We ran PBEsol ΔSCF on r2SCAN+rVV10 geometries on a Mo atom (in F4Mo; bonded to 4 F, and to Ta of the surface) of reacted MoF6 (split into F4Mo (on Ta) and 2 × F (on Ta)) on bare θ-TaN(0001), ending in Ta (coverage 1.12 per nm²) (remark: its lab check passed, but had no case like this; the surface is metastable, as it has a lower form; its calibration, in a metal, may not carry over; other products may be lower; less sure for a transition metal in a compound) and found that its BE(Mo 3d5/2) relative to the Fermi edge with single-line experimental calibration is 229.06 eV.
We ran PBEsol ΔSCF on r2SCAN+rVV10 geometries on a Mo atom (in ClMoO2; bonded to 2 O and Cl, and to O and W of the surface) of the adsorbed product of the step MoO2Cl2 → MoO2Cl* + Cl* on W(110) with half a monolayer of O adsorbed at three-fold hollows in a (2×1) pattern (adsorption density 0.88 nm⁻²) (remark: its lab check passed, but had no case like this; its calibration, in a metal, may not carry over; the product may have lower forms; less sure for a transition metal in a compound) and found that its BE(Mo 3d5/2) relative to the Fermi edge with single-line experimental calibration is 229.32 eV.
When a Mo atom (bonded to 5 Cl, and to Si and Co of the surface) of intact adsorbed MoCl5 on bare CoSi2(111), ending in a Si-Co-Si trilayer (coverage 0.91 per nm²) is calculated with r2SCAN ΔSCF on r2SCAN+rVV10 geometries (remark: its lab check passed, but had no case like this; its calibration, in a metal, may not carry over; at best metastable, as a reacted form is lower; about the mean of a spin-split line; less sure for a transition metal in a compound), the BE(Mo 3d5/2) relative to the Fermi edge with single-line experimental calibration is 228.40 eV.
We ran RPBE ΔSCF on r2SCAN+rVV10 geometries on a surface Mo atom (bonded to 10 Mo, and to Mo of the adsorbate; level with the adsorbate-free surface's top heavy atom) beside intact adsorbed Mo(NMe2)4 on clean Mo(110) (adsorption density 0.89 nm⁻²) (remark: its lab check passed, but had no case like this; partly dissociated, with a bond stretched by over 18%) and found that its BE(Mo 3d5/2) relative to the Fermi edge with single-line experimental calibration is 227.73 eV and its EB(Mo 3d5/2) − EB(substrate Mo 3d5/2) is -0.17 eV.
We ran r2SCAN ΔSCF on r2SCAN+rVV10 geometries on a Mo atom (in Cl3MoO; bonded to O and 3 Cl, and to 3 Rh of the surface) of the adsorbed product of the step MoOCl4 → MoOCl3* + Cl* on clean Rh(111) (adsorption density 1.01 nm⁻²) (remark: its lab check passed, but had no case like this; its calibration, in a metal, may not carry over; the product may have lower forms; less sure for a transition metal in a compound) and found that its BE(Mo 3d5/2) relative to the Fermi edge with single-line experimental calibration is 229.31 eV.
We ran r2SCAN ΔSCF on r2SCAN+rVV10 geometries on a Mo atom (in F5Mo; bonded to 5 F, and to O of the surface) of reacted MoF6 (split into F5Mo (on O) and F (on Hf)) on aminated monoclinic HfO2(001), with 3.8 bridging NH2 and 3.8 bridging OH per nm² (coverage 0.95 per nm²) (remark: its lab check passed, but had no case like this; the surface is metastable, as it has a lower form; its calibration, in a metal, may not carry over; other products may be lower; less sure, as electrons probably drifted into a level that the hole pulls down; functionals disagree widely; less sure for a transition metal in a compound) and found that its EB(Mo 3d5/2) (adsorbate-free surface E_vac = 0, calibrated to one experimental line) is 238.55 eV.
We ran PBEsol ΔSCF on r2SCAN+rVV10 geometries on a Mo atom (bonded to 6 F, and to O of the surface) of intact adsorbed MoF6 on OH-terminated anatase TiO₂(001) (4.7 terminal OH nm⁻²) (adsorption density 0.78 nm⁻²) (remark: its lab check passed, but had no case like this; the real surface's full reconstruction is left out; its calibration, in a metal, may not carry over; at best metastable, as a reacted form is lower; less sure, as electrons probably drifted into a level that the hole pulls down; functionals disagree widely; less sure for a transition metal in a compound) and found that its EB(Mo 3d5/2) (adsorbate-free surface E_vac = 0, calibrated to one experimental line) is 239.66 eV.
When a Mo atom (bonded to 6 F, and to O of the surface) of intact adsorbed MoF6 on bare (010) β-Ga₂O₃ (adsorption density 0.73 nm⁻²) is calculated with PBEsol ΔSCF on r2SCAN+rVV10 geometries (remark: its lab check passed, but had no case like this; the surface is metastable, as it has a lower form; partly dissociated, with a bond stretched by over 18%; its calibration, in a metal, may not carry over; at best metastable, as a reacted form is lower; a bond of the surface opens; less sure, as electrons probably drifted into a level that the hole pulls down; functionals disagree widely; less sure for a transition metal in a compound), the EB(Mo 3d5/2) (adsorbate-free surface E_vac = 0, calibrated to one experimental line) is 239.19 eV.
We ran RPBE ΔSCF on r2SCAN+rVV10 geometries on a Mo atom (in ClMoO2; bonded to 2 O and Cl, and to Ni of the surface) of the adsorbed product of the step MoO2Cl2 → MoO2Cl* + Cl* on clean Ni(111) (adsorption density 1.20 nm⁻²) (remark: its lab check passed, but had no case like this; its calibration, in a metal, may not carry over; the product may have lower forms; less sure for a transition metal in a compound) and found that its BE(Mo 3d5/2) relative to the Fermi edge with single-line experimental calibration is 229.36 eV.